Calculations on InScN₂ (space group Cm) with r²SCAN yield a conduction-band effective mass of 0.52 mₑ.
Calculations on NbZrBaKO₆ (space group F4̄3m) with r²SCAN yield a conduction-band effective mass of 0.52 mₑ.
With PBE, we obtain for SnHgCdSe₄ (space group I4̄) a conduction-band effective mass of 0.08 mₑ.
Calculations on Nb₂LiNaO₆ (space group R3) (ε_[0001] = -1.5%, uniaxial) with LDA (remark: doubtful) yield a conduction-band effective mass of 1.38 mₑ.
With r²SCAN, we obtain for Al₂GaGdO₆ (space group Cm) a conduction-band effective mass of 0.51 mₑ.
With revPBE, we obtain for GeZr₂O₆ (space group Immm) a conduction-band effective mass of 0.53 mₑ.
With PBE+D3(BJ), we obtain for Mo₂Se₃Te (space group P3m1) (+1.5% biaxial strain in (0001), no Poisson relaxation) (remark: doubtful) a conduction-band effective mass of 0.71 mₑ.
Calculations on GaAlAs2 (space group Cm) with PW91 yield a conduction-band effective mass of 0.07 mₑ.
With PBE, we obtain for HfZr₃O₈ (space group Amm2) (-3% uniaxial deformation along [100], cell otherwise fixed) a conduction-band effective mass of 0.88 mₑ.
Calculations on Ga₅P₃As₂ (space group R3m) with r²SCAN yield a conduction-band effective mass of 0.20 mₑ.
Calculations on W4Se5Te3 (space group P3m1) with optB86b-vdW yield a conduction-band effective mass of 0.48 mₑ.
With PBE, we obtain for MoWO₆ (space group Amm2) (+3% uniaxial deformation along [010], cell otherwise fixed) a conduction-band effective mass of 0.53 mₑ.